Calculated properties

compound & space group & case & theory & remark & result \\
\hline
B2 MnPd & Pm-3m & Ag incorporated on the Mn sublattice (Ag(Mn)), 25% Ag doping & r²SCAN & not the ground state & density of states within about 0.4 eV of the Fermi energy 0.339 states/eV per atom; spin polarisation in the vicinity of the Fermi level -25.18 %; total spin magnetic moment of the cell 14.21 Bohr magnetons; largest local magnetic moment (spin contribution) 4.346 Bohr magnetons \\
Pd3NiSn6 & P21/c & neutral Sn interstitial, 40-atom cell, from the pure elements & r²SCAN+rVV10 & doubtful: it includes the strain energy of another functional's geometry & formation energy 0.61 eV \\
Ca2Au6Sb & P-3m1 & (10-10) slab, slab thickness = 5.5 Å & r²SCAN & - & E_surf 0.80 J/m2 \\
β-TaNO & P21/c & Cu incorporated on the Ta sublattice (Cu(Ta)), 1 out of 8 & GGA-PBEsol & - & total spin magnetic moment of the cell 0.018 Bohr magnetons; largest local magnetic moment (spin contribution) 0.341 Bohr magnetons \\
WTi5C4Si2 & P3m1 & neutral vacant Ti site (Va(Ti)) (site 5 of 5), 48-atom supercell, referenced to the pure elements & AM05 & doubtful: it includes the strain energy of another functional's geometry & formation energy 6.98 eV \\
beta-RbCrCl3 & - & (100) slab, slab thickness = 12.0 Å & r²SCAN+rVV10 & not the ground state & largest local magnetic moment (spin contribution) 3.584 Bohr magnetons \\
BiO2 & C2/c & (001) slab, slab thickness = 9.3 Å & GGA-PBEsol & - & E_surf 1.10 J/m2 \\
Pd2Au2Al & I4/mmm & - & LDA & - & density of states within about 0.4 eV of the Fermi energy 0.316 states/eV per atom \\
Nb2Ti3C5 & C2/m & (100) slab, slab thickness = 13.3 Å & r²SCAN & - & density of states within about 0.2 eV of the Fermi energy 0.299 states/eV per atom \\
CrSb3Se4S4 & C2/m & - & rev-vdW-DF2 & - & formation energy per atom -0.32 eV per atom \\
Sc2Pd2Ge & C2/c & (100) surface, 8.5 Å film & SG4 & - & density of states within about 0.2 eV of the Fermi energy 0.661 states/eV per atom \\
IrRhNi2Al4 & - & (11-20) film, about 8 Å thick ({110} on the underlying cubic axes) & N12 & - & density of states within about 0.2 eV of the Fermi energy 0.440 states/eV per atom \\
Cs2AgNbS4 & P-1 & Au substituting for Ag, 1 in 4 & HSE06 & - & substitution energy 0.38 eV \\
Mg4La2PtCu & Amm2 & (010) slab, slab thickness = 10.8 Å & r²SCAN & - & E_surf 1.02 J/m2 \\
RhAsSe & P213 & - & SCAN0 & - & calculated E_g 2.47 eV \\
UCuGe & P-6m2 & (11-20) slab, slab thickness = 10.2 Å & LDA & - & net spin moment 0.79 μ_B/atom \\
V2W5 & - & (001) thin film, ≈14-Å-thick layer, film plane {310} in the underlying cubic frame, outermost W exchanged for Mo & GGA-PBEsol & - & density of states within about 0.2 eV of the Fermi energy 0.627 states/eV per atom \\
CaNi5Al7 & Imm2 & neutral Al-on-Ni antisite (Al(Ni)) (next to 6 Al and 4 Ni), 26-atom supercell, referenced to the pure elements & PET-OMat-S (machine-learned potential) & - & formation energy -0.07 eV \\
stannite Cu2CdGeSe4 & - & In incorporated on the Cu sublattice (In(Cu)), 1 out of 8 & PET-OMat-S (machine-learned potential) & - & substitution energy 0.52 eV \\
MnGaGe & P4/nmm & Pb incorporated on the Ge sublattice (Pb(Ge)), 1 out of 8 & r²SCAN & - & density of states within about 0.4 eV of the Fermi energy 0.448 states/eV per atom; spin polarisation in the vicinity of the Fermi level -24.74 %; total spin magnetic moment of the cell 25.91 Bohr magnetons; largest local magnetic moment (spin contribution) 3.374 Bohr magnetons \\
CaZn2GaAl & - & (100) thin film, ~10 Å slab cut parallel to {100} of the tetragonal parent structure, with Cd occupying the outermost Al sites & HSE06 & - & calculated E_g 0.00 eV \\
Ba2CuO3 & Immm & Sb substituting for Cu, 1 in 5 & r²SCAN & - & substitution energy -0.55 eV \\
Ca2RuRhO6 & C2/m & - & HSE06 & - & net spin moment 0.30 μ_B/atom \\
PtNiAl3 & P3m1 & neutral vacant Al site (Va(Al)) (site 1 of 9), supercell of 45 atoms & GGA-PBEsol & - & density of states within about 0.4 eV of the Fermi energy 0.283 states/eV per atom \\
Sc5GeSe5 & P-1 & - & r²SCAN & - & density of states within about 0.4 eV of the Fermi energy 0.245 states/eV per atom \\
CuO & I4/m & Fe incorporated on the Cu sublattice (Fe(Cu)), 1 out of 16 & GGA-PBEsol & - & density of states within about 0.4 eV of the Fermi energy 0.573 states/eV per atom; spin polarisation in the vicinity of the Fermi level -4.38 %; total spin magnetic moment of the cell 1.822 Bohr magnetons; largest local magnetic moment (spin contribution) 2.496 Bohr magnetons \\
CsTe & Pbam & - & r²SCAN & - & calculated E_g 1.34 eV \\
NaGeF2Br & P21/m & - & HSE06 & - & atomic volume 19.7 Å³/atom \\
Ti6AuGa5 & Immm & Sc incorporated on the Ti sublattice (Sc(Ti)) (next to 2 Au, 6 Ga and 4 Ti), 1 out of 18 & r²SCAN & - & density of states within about 0.4 eV of the Fermi energy 0.791 states/eV per atom \\
In6Al2P5As3 & P1 & - & HSE06 & - & calculated max. energy gap near E_F 1.450 eV; calculated E_gap (HOMO-LUMO) 1.450 eV \\
MgRuAs & Pnma & neutral Ru vacancy, 24-atom cell & r²SCAN & - & avg. 1NN radial relaxation around the defect (+ outward, − inward) -0.034 angstrom; maximum atomic displacement in the host lattice 0.169 angstrom \\
Ni3In2Se2 & R-3m & - & vdW-DF-cx & - & density of states within about 0.4 eV of the Fermi energy 0.518 states/eV per atom \\